Calculated properties

Crystal  Space group  Method  Energy of mixing from Ba3Mg2As4 and Sr3Mg2As4 in the C2/m structure [meV/atom]
BaSr2Mg2As4  C2/m  PBEsol  18.67